Calculated properties

Task: estimate the result of a mean-field microkinetic model on optB88-vdW//rev-vdW-DF2 (worse than guessing on published processes) for thermal ALD of CuAl2 on Al/Cu-terminated θ-CuAl2(101) from [Cu(iPr-amd)]2, then Al(CH3CH(CH2)CH3)3 (doses: 10 Pa for 2 s then 100 Pa for 10 s, with 5 s purges, iPr-amd: N,N'-diisopropylacetamidinate) (remark: this model missed its lab check; growth from the precursor alone may be false; the precursor already loosens a ligand as it lands; the model has no sink for the precursor's carbon, so any that stays limits growth; saturation is unsure, as dense layers rebuild the surface; the cycles deposit an excess of the co-reactant's metal, off the film's composition, with solid AlN favoured; the amount may depend on the film's assumed reach; the co-reactant alone keeps depositing its own metal).
Answer: net Al growth per cycle (300 °C) 5800 atoms/nm² and net Cu growth per cycle (300 °C) 14 atoms/nm²

Task: estimate the result of a mean-field microkinetic model on rev-vdW-DF2 (worse than guessing on published processes) for thermal ALD of RhAl on Al/Rh-terminated RhAl(110) from [RhCl(CO)2]2, then Al(N(CH3)2)3, then H2 (doses: 10 Pa for 2 s then 100 Pa for 10 s then 100 Pa for 10 s, with 5 s purges) (remark: this model missed its lab check; growth from the precursor alone may be false; the model has no sink for the precursor's carbon, so any that stays limits growth; unlimited, CVD-like growth from an endless supply of gas, off the film's composition; the amount may depend on the film's assumed reach).
Answer: net Al growth per cycle (400 °C) 510 atoms/nm² and net Rh growth per cycle (400 °C) 220 atoms/nm²

Task: estimate the result of a mean-field microkinetic model on rev-vdW-DF2 (worse than guessing on published processes) for thermal ALD of RuAl on Al-terminated RuAl(100) from Ru(acac)2(CO)2, then AlH(CH3)2 (doses: 10 Pa for 2 s then 100 Pa for 10 s, with 5 s purges, acac: acetylacetonate) (remark: this model missed its lab check; the precursor already loosens a ligand as it lands; the model has no sink for the precursor's carbon, so any that stays limits growth; some by-products' volatility is assumed; no growth of RuAl, with solid Al2O3 favoured; that may be false, as this functional puts deposition too far uphill; not yet steady).
Answer: net Al growth per cycle (200 °C) 0.086 atoms/nm²

Q: What does a mean-field microkinetic model on rev-vdW-DF2 (worse than guessing on published processes) give for thermal ALD of Ni2Al3 on Al-terminated Ni2Al3(10-11) from Ni(CH2CHCH2)Cp, then AlH3(N(CH3)3) (doses: 10 Pa for 2 s then 100 Pa for 10 s, with 5 s purges) (remark: this model missed its lab check; growth from the precursor alone may be false; the model has no sink for the precursor's carbon, so any that stays limits growth; some by-products' volatility is assumed; the cycles deposit an excess of the co-reactant's metal, with solid Al4C3 favoured; the co-reactant alone keeps depositing its own metal)?
A: The net Al growth per cycle (300 °C) is 1.1e+07 atoms/nm² and the net Ni growth per cycle (300 °C) is 0.085 atoms/nm².

Q: What does a mean-field microkinetic model on optB88-vdW//rev-vdW-DF2 (worse than guessing on published processes) give for thermal ALD of NiAl on Al/Ni-terminated NiAl(110) from NiCl2, then Al(CH3CH(CH2)CH3)3 (doses: 10 Pa for 2 s then 100 Pa for 10 s, with 5 s purges) (remark: this model missed its lab check; growth may be false or begin too cold, as the functionals may put it too far downhill; growth from the precursor alone may be false; self-limited growth, off the film's composition, with solid C favoured; not yet steady)?
A: The net Al growth per cycle (100 °C) is 0.00 atoms/nm² and the net Ni growth per cycle (100 °C) is 1.5 atoms/nm².